[DFT (PBE)] W2MoO9 (space group Cmmm, #65), (001) in-plane biaxial strain of +0.75%: volume = 16 Å³ per atom
[MACE-MPA-0 (machine-learned potential)] Ba3ZrHf2O9 (space group P-3m1): formation energy = -3.5 eV per atom
[r2SCAN meta-GGA] cubic magnesium germanide: density = 3.143 g/cm³, mean distance to the nearest neighbour = 2.750 Å, lattice constant a = 6.352 Å, mean distance from the Ge site to its 8 nearest neighbours = 2.750 Å; vs experiment: density = 3.09 g/cm³ (cubic), a = 6.386 Å (CaF2 type)
[DFT (PBEsol)] Cs4Ti2S5 (space group Cm): density = 3.018 g/cm³, mean distance to the nearest neighbour = 2.681 Å, lattice constant a = 12.06 Å, lattice constant b = 8.151 Å, lattice constant c = 9.294 Å, β of the conventional cell = 108.5 °